At the r²SCAN+U level, Ba3MnSb2O9 [C2/c] shows a root-mean-square displacement of antimony atoms along a at 298 K of 0.065 Å, a r.m.s. amplitude of vibration of antimony parallel to the b axis at 298 K of 0.066 Å, a u_rms of Sb along c at 298 K of 0.061 Å, a root-mean-square displacement of oxygen atoms along a at 298 K of 0.106 Å, a r.m.s. amplitude of vibration of oxygen parallel to the b axis at 298 K of 0.108 Å and a u_rms of O along c at 298 K of 0.103 Å.
At the r²SCAN+rVV10 level, Cs2LiNbS4 [P-1] shows a root-mean-square displacement of cesium atoms along a at 298 K of 0.177 Å, a r.m.s. amplitude of vibration of cesium parallel to the b axis at 298 K of 0.173 Å, a u_rms of Cs along c at 298 K of 0.154 Å, a root-mean-square displacement of lithium atoms along a at 298 K of 0.141 Å, a r.m.s. amplitude of vibration of lithium parallel to the b axis at 298 K of 0.192 Å and a u_rms of Li along c at 298 K of 0.168 Å.
According to r²SCAN+rVV10, Sr2CaP2 [Cmc21] has a root-mean-square displacement of strontium atoms along a at 298 K of 0.110 Å, a r.m.s. amplitude of vibration of strontium parallel to the b axis at 298 K of 0.117 Å, a u_rms of Sr along c at 298 K of 0.117 Å, a root-mean-square displacement of calcium atoms along a at 298 K of 0.093 Å, a r.m.s. amplitude of vibration of calcium parallel to the b axis at 298 K of 0.101 Å and a u_rms of Ca along c at 298 K of 0.110 Å.
At the DFT (r2SCAN) level, La2NHTe [I-4m2] shows a u_rms of Te along c at 298 K of 0.104 Å and a r.m.s. amplitude of thermal vibration of Te transverse to the c-axis at T = 298 K of 0.094 Å.
At the r²SCAN+rVV10 level, AgScP2Se6 [P-31c] shows a u_rms of Ag along c at 298 K of 0.267 Å, a r.m.s. amplitude of thermal vibration of Ag transverse to the c-axis at T = 298 K of 0.250 Å, a u_rms of Sc along c at 298 K of 0.133 Å, a r.m.s. amplitude of thermal vibration of Sc transverse to the c-axis at T = 298 K of 0.105 Å, a u_rms of P along c at 298 K of 0.114 Å and a r.m.s. amplitude of thermal vibration of P transverse to the c-axis at T = 298 K of 0.100 Å.
At the r²SCAN+rVV10 level, Cs3Y2Br9 [R-3c] shows a u_rms of Cs along c at 298 K of 0.190 Å, a r.m.s. amplitude of thermal vibration of Cs transverse to the c-axis at T = 298 K of 0.183 Å, a u_rms of Y along c at 298 K of 0.146 Å, a r.m.s. amplitude of thermal vibration of Y transverse to the c-axis at T = 298 K of 0.132 Å, a u_rms of Br along c at 298 K of 0.177 Å and a r.m.s. amplitude of thermal vibration of Br transverse to the c-axis at T = 298 K of 0.171 Å.
At the DFT (r2SCAN) level, CsNi(CN)2Cl [I4/mmm] shows a u_rms of N along c at 298 K of 0.172 Å, a r.m.s. amplitude of thermal vibration of N transverse to the c-axis at T = 298 K of 0.124 Å, a u_rms of Cl along c at 298 K of 0.139 Å and a r.m.s. amplitude of thermal vibration of Cl transverse to the c-axis at T = 298 K of 0.157 Å.
At the r²SCAN+U level, VB4O7 [Cmcm] shows a root-mean-square displacement of oxygen atoms along a at 298 K of 0.061 Å, a r.m.s. amplitude of vibration of oxygen parallel to the b axis at 298 K of 0.062 Å and a u_rms of O along c at 298 K of 0.058 Å.
According to DFT (r2SCAN), MoFe2B4 [Immm] has a root-mean-square displacement of boron atoms along a at 298 K of 0.058 Å, a r.m.s. amplitude of vibration of boron parallel to the b axis at 298 K of 0.064 Å and a u_rms of B along c at 298 K of 0.063 Å.
According to DFT (r2SCAN), Sr2SnO4 [Pbam] has a root-mean-square displacement of oxygen atoms along a at 298 K of 0.080 Å, a r.m.s. amplitude of vibration of oxygen parallel to the b axis at 298 K of 0.080 Å and a u_rms of O along c at 298 K of 0.079 Å.
According to DFT (r2SCAN), GdBiO4 [P21/c] has a root-mean-square displacement of gadolinium atoms along a at 298 K of 0.077 Å, a r.m.s. amplitude of vibration of gadolinium parallel to the b axis at 298 K of 0.067 Å, a u_rms of Gd along c at 298 K of 0.067 Å, a root-mean-square displacement of bismuth atoms along a at 298 K of 0.060 Å, a r.m.s. amplitude of vibration of bismuth parallel to the b axis at 298 K of 0.060 Å and a u_rms of Bi along c at 298 K of 0.059 Å.
At the DFT (r2SCAN) level, Na2MgSiO4 [Pna21] shows a root-mean-square displacement of silicon atoms along a at 298 K of 0.078 Å, a r.m.s. amplitude of vibration of silicon parallel to the b axis at 298 K of 0.079 Å, a u_rms of Si along c at 298 K of 0.073 Å, a root-mean-square displacement of oxygen atoms along a at 298 K of 0.106 Å, a r.m.s. amplitude of vibration of oxygen parallel to the b axis at 298 K of 0.112 Å and a u_rms of O along c at 298 K of 0.093 Å.